Calculated properties

Q: What does PET-MAD-S 1.6 (machine-learned potential) give for K at the Sr position (KSr) in beta-strontium disilicide (1 in 10)?
A: The substitution energy E_sub is 1.60 eV.

Q: What does vdW-DF-C09 give for monoclinic Zr2Mo2S7Br (Pm, monoclinic) (close pair) (remark: doubtful: it includes the strain energy of another functional's geometry)?
A: The pair interaction energy E_int (negative values indicate attraction) is 0.061 eV.

Task: estimate the PBEsol result for trigonal Ga3ScAl2N6(10-10) surface (P31m, trigonal) (9.7 Å film).
Answer: average distance from each atom to its closest neighbor 1.879 Å, distance between the top and bottom atomic planes of the slab 8.281 Å and separation of the closest pair of atoms 1.791 Å

Task: estimate the r²SCANh result for trigonal In3Al2GaN6 (P31m, trigonal) (remark: doubtful: it includes the strain energy of another functional's geometry).
Answer: mixing energy relative to InAlN2 and InGaN2 in the P3m1 structure -1.892 meV per atom